Calculated properties

Within PBEsol, InNi3 [I4/mmm, tetragonal] is found to have an a-axis length of 3.766 angstrom, a c-axis length of 7.034 angstrom, a density of 9.685 g/cm^3, a mean nearest-neighbour distance of 2.576 angstrom and a closest atom–atom distance of 2.576 angstrom. SrCuMnTe3 [P21/m] was studied in r2SCAN, where its a-axis length equals 8.812 angstrom, its b equals 4.195 angstrom, its c-axis length equals 9.400 angstrom, its density equals 5.803 g/cm^3, its mean nearest-neighbour distance equals 2.810 angstrom and its lattice angle β of the conventional cell equals 104.1 °. Within r2SCAN, lithium substituting for potassium in Nb2NaKO6 [Pm, monoclinic] (substituted fraction x = 1/4) is found to have an a-axis length of 4.103 angstrom, a b of 3.933 angstrom, a c-axis length of 7.869 angstrom, a ⟨d⟩ from the doped site to its 12 NNs of 2.712 angstrom and a change in average atomic volume of -0.262 %. Within r2SCAN, AlSc4YN6 [Pm, monoclinic] is found to have an a-axis length of 5.575 angstrom, a b of 3.177 angstrom and a c-axis length of 7.807 angstrom. Within HSE06, CaSrSSe [R3m, rhombohedral] is found to have an a-axis length of 4.231 angstrom and a c-axis length of 20.77 angstrom. Within HSE06, GaMnInF6 [P312, trigonal] is found to have an a-axis length of 5.463 angstrom, a c-axis length of 5.968 angstrom, a density of 3.806 g/cm^3, a mean nearest-neighbour distance of 2.033 angstrom and a closest atom–atom distance of 1.906 angstrom. Within HSE06, AuRhGeS4 [Imma] is found to have an a-axis length of 7.151 angstrom, a b of 7.213 angstrom, a c-axis length of 9.964 angstrom, a density of 6.471 g/cm^3, a mean nearest-neighbour distance of 2.373 angstrom and an average distance from S to its 4 nearest neighbors of 2.401 angstrom. Within r2SCAN+D3(BJ), Br substituting for S (next to 3 Ta) in Ta2Sn3S2Se8 [P3m1] (1 in 6) is found to have an a-axis length of 3.681 angstrom, a c-axis length of 30.99 angstrom, a ⟨d⟩ from the doped site to its 3 NNs of 2.876 angstrom and a change in average atomic volume of 1.132 %. Cu substituting for Au in CrPd2Au [P4/mmm] (1 in 8) was studied in r2SCAN, where its a-axis length equals 3.995 angstrom, its c-axis length equals 3.825 angstrom, its ⟨d⟩ from the doped site to its 12 NNs equals 2.734 angstrom and its change in average atomic volume equals -1.140 %. Within r2SCAN, AuCoHf2 [P21/m, monoclinic] is found to have an a-axis length of 5.516 angstrom, a b of 4.181 angstrom, a c-axis length of 6.704 angstrom, a density of 14.40 g/cm^3, a mean nearest-neighbour distance of 2.642 angstrom and an average distance from Hf to its 6 nearest neighbors of 2.742 angstrom. P substituting for S in Sc5Sb3S [P-31m] (1 in 6) was studied in r2SCAN, where its a-axis length equals 8.459 angstrom, its c-axis length equals 6.204 angstrom, its ⟨d⟩ from the doped site to its 6 NNs equals 2.591 angstrom and its change in average atomic volume equals 0.306 %. Within r2SCAN, zirconium substituting for lanthanum in LaYSbBi [R3m, rhombohedral] (14.3% Zr substitution) is found to have an a-axis length of 4.517 angstrom, a c-axis length of 22.07 angstrom, a ⟨d⟩ from the doped site to its 6 NNs of 3.079 angstrom and a change in average atomic volume of -2.628 %. Within r2SCAN, Ba4SbBiO [I4mm, tetragonal] is found to have an a-axis length of 5.268 angstrom, a c-axis length of 18.86 angstrom, a density of 5.686 g/cm^3, a mean nearest-neighbour distance of 3.035 angstrom and a closest atom–atom distance of 2.657 angstrom. Within r2SCAN, V-phase AlSc2Si2 is found to have an a-axis length of 6.574 angstrom, a c-axis length of 4.010 angstrom, a density of 3.316 g/cm^3, a mean nearest-neighbour distance of 2.546 angstrom and a closest atom–atom distance of 2.347 angstrom. Arsenic substituting for copper in rhombohedral perovskite CuLaO3 (25% As substitution) was studied in r2SCAN, where its a-axis length equals 5.533 angstrom, its c-axis length equals 13.27 angstrom, its ⟨d⟩ from the doped site to its 6 NNs equals 1.843 angstrom and its change in average atomic volume equals 2.468 %. AlIn2Sc5N8 [C222, orthorhombic] was studied in r2SCAN, where its a-axis length equals 6.365 angstrom, its b equals 8.964 angstrom and its c-axis length equals 6.370 angstrom. Within PBEsol, Co5Ta4 [I4/mmm, tetragonal] is found to have an a-axis length of 8.010 angstrom, a c-axis length of 3.724 angstrom, a density of 14.16 g/cm^3, a mean nearest-neighbour distance of 2.491 angstrom and a closest atom–atom distance of 2.448 angstrom. B2O3-I was studied in r2SCAN, where its a-axis length equals 4.346 angstrom and its c-axis length equals 8.356 angstrom. Experimentally, B2O3 (P3121) has a = 4.336, c = 8.34 Å. Within r2SCAN, cadmium substituting for indium (site 3 of 3) in AlIn4Mg3Ba2 [P-4m2, tetragonal] (substituted fraction x = 1/16) is found to have an a-axis length of 4.804 angstrom, a c-axis length of 12.42 angstrom, a ⟨d⟩ from the doped site to its 5 NNs of 2.876 angstrom and a change in average atomic volume of -0.076 %. Calcium substituting for cadmium in CdCN2 [R-3m, rhombohedral] (substituted fraction x = 1/13) was studied in r2SCAN, where its a-axis length equals 3.555 angstrom, its c-axis length equals 14.58 angstrom, its ⟨d⟩ from the doped site to its 6 NNs equals 2.432 angstrom and its change in average atomic volume equals 0.651 %. Within r2SCAN, Ru substituting for Ir in Mg3ZrIr4 [P4/mmm] (1 in 16) is found to have an a-axis length of 4.439 angstrom, a c-axis length of 6.281 angstrom, a ⟨d⟩ from the doped site to its 8 NNs of 2.712 angstrom and a change in average atomic volume of 0.016 %. Within r2SCAN+D3(BJ), Ni2TeSe3 [R-3m] is found to have an a-axis length of 7.100 angstrom, a c-axis length of 16.63 angstrom, a density of 6.612 g/cm^3, a mean nearest-neighbour distance of 2.400 angstrom and an average layer-to-layer distance of 5.544 angstrom. N substituting for O (site 2 of 3) in Sr2Cu3O5 [Cmmm] (1 in 20) was studied in r2SCAN, where its a-axis length equals 3.899 angstrom, its b equals 19.34 angstrom, its c-axis length equals 3.489 angstrom, its ⟨d⟩ from the doped site to its 3 NNs equals 1.883 angstrom and its change in average atomic volume equals 0.075 %. Lead substituting for magnesium in Pt2WMg [P4/mmm, tetragonal] (substituted fraction x = 1/8) was studied in r2SCAN, where its a-axis length equals 2.808 angstrom, its c-axis length equals 7.970 angstrom, its ⟨d⟩ from the doped site to its 12 NNs equals 2.890 angstrom and its change in average atomic volume equals 1.683 %.